Indium at the magnesium position (In_Mg) in spinel Mg₂VO₄ (sublattice concentration 1/8) was studied in HSE06 (remark: doubtful: the cells may be in different spin or electronic states, so their differences needn't come from the stated change), where its energy of substitution equals 4.08 eV.